Calculated properties

NH2/NH-terminated a-Si3N4 (4.3 NH2 nm⁻², 4.3 NH nm⁻²), etch step (*N)3SiF + HF(g) + H2O(g) → (*N)2SiF2 + *NH + H2O(g) (HF breaking the Si-N back bond, with H2O as the proton's relay), cleavage of the 1.74 Å bond of the Si initially coordinated by F at 1.61 Å and N at 1.74, 1.74 and 1.75 Å, cell area 1.16 nm² by r²SCAN+rVV10 (remark: not checked against measurements; one patch of a glass that a learned potential made; one site of one small amorphous model; the surface is metastable, as it has a lower form) => coadsorption energy E_coads of both reactant molecules (negative = bound) -1.63 eV
α-cristobalite SiO2(101) with 4.9 single silanols per nm², etch step (*O)SiF(CH3)2 + HF(g) + H2O(g) → *OH + H2O(g) + SiF2(CH3)2(g) (HF breaking the last Si-O back bond, with H2O as the proton's relay), 1.63 nm² cell by HSE06-D3(BJ)//r²SCAN+rVV10 with a CCSD(T) cluster correction (remark: not checked against measurements) => coadsorption energy E_coads of both reactant molecules (negative = bound) -1.21 eV, relative energy of the separated products (separated reactants = 0) 0.07 eV, energy of reaction from infinitely separated reactants to surface-bound products prior to desorption -1.15 eV, ΔE_des for removal of both gas-phase products 1.21 eV